rev-vdW-DF2 run on Ru(chd)(CO) adsorbed on Al-terminated RuAl(100), chd: 1,3-cyclohexadiene finished: nearest-neighbour Ru_ads–Al_surf distance = 2.58 Å, nearest-neighbor distance from adsorbate Ru to surface Ru = 3.02 Å, max. Ru-C bond length (adsorbate) = 2.37 Å, longest carbon-carbon bond length in the adsorbate = 1.53 Å, intramolecular C–O bond length of the adsorbed species = 1.18 Å
r²SCAN+rVV10 run on Ru(EtCp)2 adsorbed on bare AlN(10-10), molecularly adsorbed at 0.59 per nm² (remark: partly dissociated, with a bond stretched by over 18%) finished: shortest interfacial Ru-Al bond, adsorbate Ru to substrate Al = 2.63 Å, shortest interfacial C-N bond, adsorbate C to substrate N = 1.47 Å, largest change in ruthenium-carbon bond length on adsorption = 0.513 Å, largest change in carbon-hydrogen bond length on adsorption = 0.119 Å, largest change in C-C bond length on adsorption = 0.088 Å